* HfO4Zr [Pc], complex formed by Si substituting for Hf and an O-site vacancy, polar orthorhombic phase, Hf and Zr in alternate (001) planes, charge +1, spin 1/2, on the O site with 2 Hf and 2 Zr at a mean 2.19 Å, about C1 symmetry, nucleus: Zr with 6 O at 2.04 to 2.26 Å, 3.49 Å from the atom with the most spin: r²SCAN on HSE06 geometries (remark: hardly checked against measurements for such a metal; this charge is never the stable one; the orbital term is left out, and may be large; the isotropic part lacks core polarization; in a test radical the isotropic part was over 25% off the all-electron value) axial ⁹¹Zr hyperfine coupling b (A∥ = a + 2b) -12.8 MHz
* m-O2Zr, Ni substituting for Zr, charge -2, spin 1, about C1 symmetry, nucleus: Zr with 7 O at 1.97 to 2.33 Å, 3.8 Å from the atom with the most spin: PBEsol on HSE06 geometries (remark: hardly checked against measurements for such a metal; the isotropic part lacks core polarization) axial ⁹¹Zr hyperfine coupling b (A∥ = a + 2b) -0.71 MHz
* ZrSiO4 [I41/amd], Al on Si's site next to P on Si's site, charge +1, spin 1/2, about Cs symmetry, nucleus: Zr with 8 O at 2.12 to 2.34 Å, 2.34 Å from the atom with the most spin: HSE06 (remark: the isotropic part lacks core polarization) axial ⁹¹Zr hyperfine coupling b (A∥ = a + 2b) 0.36 MHz